Ti2AlN in P63/mmc, #194, V_Ti–C complex, C adjacent to 3 Al and 3 Ti, E_f(vacancy) included, reference states: C(diamond) for the solute, pure Ti for the removed atom by RPBE on rescaled r2SCAN geometries (remark: not checked against measurements; a site further from the vacancy may bind it more) → solution energy E_sol excluding zero-point energy 4.36 eV
rhodium aluminide in Pm-3m, #221, chromium atom occupying an aluminum lattice site (Cr_Al) by RPBE on r2SCAN geometries (remark: not checked against measurements) → solution energy of Cr relative to bulk Cr and bulk Al 1.88 eV
zirconium disilicide in Cmcm, #63, V_Zr–He complex, He coordination: 10 Si, includes vacancy creation, reference states: gaseous He, pure element for removed Zr by PBEsol on rescaled r2SCAN geometries (remark: not checked against measurements) → solution energy E_sol excluding zero-point energy 4.45 eV, ΔE_sol (with r2SCAN ZPE correction) 4.53 eV
tantalum diboride in P6/mmm, #191, magnesium atom occupying a tantalum lattice site (Mg_Ta) by r2SCAN (remark: not checked against measurements; the ideal crystal is unstable in this method) → solution energy of Mg relative to bulk Mg and bulk Ta 0.28 eV
zirconium carbide in Fm-3m, #225, indium atom occupying a zirconium lattice site (In_Zr) by PBEsol on r2SCAN geometries (remark: not checked against measurements) → solution energy of In relative to bulk In and bulk Zr 6.09 eV
amorphous Zr2Al2O7, one Kr atom, at one cell's lowest site, centred 2.4 Å from the nearest atom of the undisturbed glass, closest contact Kr to O 2.73 Å by r2SCAN+rVV10 (remark: not checked against measurements; a learned potential made the glass; bonds of the glass change) → binding energy of the dissolved species in the host (free gas as zero, negative if bound) 1.67 eV, ZPE term in the dissolution energy 0.03 eV
amorphous TiSi2O6 network, one NH3 molecule, guest in the most stable position of one cell, its centre 2.42 Å from the nearest atom of the empty glass, nearest guest–host pair H–O at 2.17 Å by r2SCAN+rVV10 (remark: not checked against measurements; a learned potential made the glass; bonds of the glass change) → binding energy of the dissolved species in the host (free gas as zero, negative if bound) -1.26 eV, ZPE term in the dissolution energy 0.13 eV
added W atom in a-SiCN:H (H content 21 at.%), charge state 0, averaged over the lowest-energy site in each cell by HSE06 on r2SCAN geometries (remark: not checked against measurements; the glass is a bond-switching model; the guest binds to a flaw of the glass in some cells; the glass settled further in some cells) → incorporation energy relative to an isolated W atom -6.48 eV
vanadium nitride in P-6m2, #187, iridium atom occupying a vanadium lattice site (Ir_V), chemical potentials bounded by the elemental phases or spontaneous vacancy formation, competing compounds not considered by PBEsol on r2SCAN geometries (remark: not checked against measurements) → solution energy of Ir under V-rich conditions, relative to bulk Ir 5.02 eV, solution energy of Ir under N-rich conditions, relative to bulk Ir 2.26 eV
OsAl in Pm-3m, In on Os's site, rich limits set by the pure elements or spontaneous vacancies, ignoring other compounds by r2SCAN (remark: not checked against measurements) → solution energy of In under Os-rich conditions, relative to bulk In 1.09 eV, solution energy of In under Al-rich conditions, relative to bulk In 0.20 eV
TiSi in Pnma, Cd on Si's site by optB86b-vdW on r2SCAN geometries (remark: not checked against measurements) → solution energy of Cd relative to bulk Cd and bulk Si 2.56 eV
amorphous As2Se3 network, one HF molecule, guest in the most stable position of one cell, its centre 3.04 Å from the nearest atom of the empty glass, nearest guest–host pair H–Se at 2.23 Å by r2SCAN+rVV10 (remark: not checked against measurements; a learned potential made the glass) → binding energy of the dissolved species in the host (free gas as zero, negative if bound) -0.54 eV, ZPE term in the dissolution energy 0.05 eV
TaN in P-6m2, Ga on N's site, rich limits set by the pure elements or spontaneous vacancies, ignoring other compounds by optB86b-vdW on r2SCAN geometries (remark: not checked against measurements; may not be converged with the cell's size) → solution energy of Ga under Ta-rich conditions, relative to bulk Ga 5.74 eV, solution energy of Ga under N-rich conditions, relative to bulk Ga 8.41 eV
iridium oxide in P42/mnm, #136, V_O–B complex, B coordinated to 3 O, host Ir displaced off-site, vacancy formation energy included, B from B2H6 releasing H2, removed O referenced to elemental O by PBEsol on rescaled r2SCAN geometries (remark: not checked against measurements) → solution energy E_sol excluding zero-point energy 2.63 eV, ΔE_sol (with r2SCAN ZPE correction) 2.32 eV
titanium disilicide in Fddd, #70, bismuth atom occupying a silicon lattice site (Bi_Si) by RPBE on r2SCAN geometries (remark: not checked against measurements) → solution energy of Bi relative to bulk Bi and bulk Si 2.42 eV
tungsten in Pm-3n, #223, substitutional rhodium (Rh_W), lowest-energy inequivalent site by PBEsol on r2SCAN geometries (remark: not checked against measurements) → E_sol(Rh) vs. bulk Rh -0.15 eV
trinickel silicide in Pm-3m, #221, iridium atom occupying a silicon lattice site (Ir_Si) by r2SCAN (remark: not checked against measurements) → solution energy of Ir relative to bulk Ir and bulk Si 3.00 eV
hafnium nitride in Fm-3m, #225, V_Hf–P complex, P coordinated by 1 N, vacancy formation energy included, P from PH3 releasing H2, removed Hf referenced to elemental Hf by PBEsol on rescaled r2SCAN geometries (remark: not checked against measurements) → solution energy E_sol excluding zero-point energy 5.60 eV, ΔE_sol (with r2SCAN ZPE correction) 5.43 eV
iridium monosilicide in Pnma, #62, iodine in an interstitial position (I_i), energetically most favorable site, gaseous I2 as the I reservoir by PBEsol on rescaled r2SCAN geometries (remark: not checked against measurements; the lowest interstitial has a host atom off its site, which may take a high barrier to reach; the small cell strains the interstitial, raising its energy) → solution energy E_sol excluding zero-point energy 5.68 eV, ΔE_sol (with r2SCAN ZPE correction) 5.70 eV
Cr atom inserted into amorphous InGaZnO4, charge state +4, EF at midgap, averaged over the lowest-energy site of each cell by r2SCAN (remark: not checked against measurements; a learned potential made the glass) → E_sol vs. bulk Cr -3.74 eV, incorporation energy relative to an isolated Cr atom -7.23 eV
tantalum in P42/mnm, #136, vacancy-trapped carbon, the lowest of the inequivalent Ta sites, C next to 7 Ta, host Ta displaced off the lattice sites, including the vacancy's formation, C taken from CH4 with release of H2 by PBEsol on rescaled r2SCAN geometries (remark: not checked against measurements) → solution energy E_sol excluding zero-point energy 3.24 eV, ΔE_sol (with r2SCAN ZPE correction) 2.68 eV
dititanium nitride in P42/mnm, #136, iridium atom occupying a titanium lattice site (Ir_Ti) by RPBE on r2SCAN geometries (remark: not checked against measurements) → solution energy of Ir relative to bulk Ir and bulk Ti 2.21 eV
Ti5Si3 in P63/mcm, interstitial Cl, most stable site, Cl next to 6 Ti, Cl taken from HCl with release of H2 by PBEsol on rescaled r2SCAN geometries (remark: not checked against measurements) → solution energy E_sol excluding zero-point energy -1.05 eV, ΔE_sol (with r2SCAN ZPE correction) -1.04 eV
Ta4N3 in I4/mmm, #139, V_N–C complex, most stable of the inequivalent N sites, C next to 6 Ta, N vacancy formation counted, C source CH4 → H2, removed N referenced to pure N by PBEsol on rescaled r2SCAN geometries (remark: not checked against measurements) → solution energy E_sol excluding zero-point energy 2.21 eV, ΔE_sol (with r2SCAN ZPE correction) 1.69 eV